Simulation summary

hybrid DFT (HSE06) run on V_O with 2 added H near the m-HfO2(001)/a-SiO2 interface, d = 0.5 Å from interface 2 into m-HfO2 (remark: one site in one model; shallow levels aren't counted; the passivant doesn't stay bonded at the defect; a nearby site is lower; a lower state of another sort isn't counted; includes a wider rearrangement of the stack) finished: stable charge state with the Fermi level at the VBM of monoclinic HfO2 = 4 e, stable charge state for a Fermi level at the conduction band bottom of monoclinic HfO2 = 0.00 e